PBEsol run on trigonal VTi2Si2C5 (P3m1, no. 156), -1.5% isotropic strain within the (11-20) plane finished: out-of-plane strain ε⊥ for the (11-20) orientation = 1.324 %
r2SCAN run on rhombohedral TiSn3S8 (R-3m, no. 166), -2% isotropic strain within the (11-20) plane finished: out-of-plane strain ε⊥ for the (11-20) orientation = 1.258 %
r2SCAN run on hexagonal IrCu11 (P-62m, no. 189), +3% isotropic strain within the (11-20) plane finished: out-of-plane strain ε⊥ for the (11-20) orientation = -2.965 %
r2SCAN run on hexagonal MgAu2Ga (P6_3/mmc, no. 194), +1.5% isotropic strain within the (11-20) plane finished: out-of-plane strain ε⊥ for the (11-20) orientation = -1.454 %
r2SCAN run on hexagonal WNi3 (P6_3/mmc, no. 194), +2.4% isotropic strain within the (11-20) plane finished: out-of-plane strain ε⊥ for the (11-20) orientation = -1.779 %
r2SCAN run on NiCr2SnO6 (R3), +0.75% biaxial strain in the (11-20) plane finished: out-of-plane strain ε⊥ for the (11-20) orientation = -0.638 %
PBEsol run on Pr2O2S (P-3m1), +1% biaxial strain in the (11-20) plane finished: out-of-plane strain ε⊥ for the (11-20) orientation = -0.761 %
r2SCAN run on h-zirconium ruthenium phosphide, +1% isotropic strain within the (11-20) plane finished: out-of-plane strain ε⊥ for the (11-20) orientation = -0.852 %
r2SCAN run on hexagonal Ba3Mg3In2Ga (P-62m, no. 189), +1% isotropic strain within the (11-20) plane finished: out-of-plane strain ε⊥ for the (11-20) orientation = -0.994 %
r2SCAN run on Sn5Pb4Si3 (P3m1), -1.5% biaxial strain in the (11-20) plane finished: out-of-plane strain ε⊥ for the (11-20) orientation = 1.136 %
PBEsol run on trigonal silicon carbide (P3m1, no. 156), -1% isotropic strain within the (11-20) plane finished: out-of-plane strain ε⊥ for the (11-20) orientation = 0.356 %
r2SCAN run on rhombohedral Sc2SbSe (R-3m, no. 166), -1.2% isotropic strain within the (11-20) plane finished: out-of-plane strain ε⊥ for the (11-20) orientation = 0.880 %
HSE06 run on α-rhombohedral boron, +2.4% isotropic strain within the (11-20) plane finished: out-of-plane strain ε⊥ for the (11-20) orientation = -0.616 %
r2SCAN run on hexagonal tungsten carbide (P-6m2, no. 187), +0.75% isotropic strain within the (11-20) plane finished: out-of-plane strain ε⊥ for the (11-20) orientation = -0.411 %
HSE06+D3 run on trigonal sulphur (P3_221, no. 154), +3% isotropic strain within the (11-20) plane finished: out-of-plane strain ε⊥ for the (11-20) orientation = -1.478 %
HSE06 run on trigonal MgCd3Zn2S6 (P3m1, no. 156), -2% isotropic strain within the (11-20) plane finished: out-of-plane strain ε⊥ for the (11-20) orientation = 2.195 %
HSE06 run on SnCd3STe3 (P3m1), +0.8% biaxial strain in the (11-20) plane finished: out-of-plane strain ε⊥ for the (11-20) orientation = -0.798 %
HSE06 run on 8H-zinc sulphide (P6_3mc, no. 186), +1.2% isotropic strain within the (11-20) plane finished: out-of-plane strain ε⊥ for the (11-20) orientation = -0.858 %